Simulation summary

At the r²SCAN level, Mg5RhPt4 (P4/mmm) (no spin) shows an elastic shear modulus of 55 GPa and a tensile modulus of 146 GPa.
At the r²SCAN level, IrBi2 (P2_1/c) shows an elastic shear modulus of 56 GPa and a tensile modulus of 143 GPa.
At the PBE level, Y2Se3 (Fddd) shows an elastic shear modulus of 25 GPa and a tensile modulus of 63 GPa.
At the r²SCAN level, Lu2NiSn6 (Cmmm) shows an elastic shear modulus of 43 GPa and a tensile modulus of 107 GPa.
At the PBE level, B2 MgAg shows an elastic shear modulus of 28 GPa and a tensile modulus of 74 GPa.
At the r²SCAN level, YFe4Si4 (P4/nmm) (without spin polarization) shows an elastic shear modulus of 118 GPa and a tensile modulus of 292 GPa.
At the r²SCAN level, MnB4 (Pnnm) shows an elastic shear modulus of 263 GPa and a tensile modulus of 601 GPa.
According to r²SCAN, double perovskite Ba2MgWO6 has an elastic shear modulus of 82 GPa and a tensile modulus of 205 GPa.